formula & system & method & remark & C_Q(¹⁷O) [MHz] \\
\hline
a-InGaZnO$_4$ (cooling rate 3 K/ps) & O atom (bonded to 1 In, 1 Ga and 1 Zn at 1.83 to 2.10 Å), defect-free, melt-quenched sample 4 & HSE06 on r2SCAN geometries & such values missed their lab check; a learned potential made the glass & 3.71 \\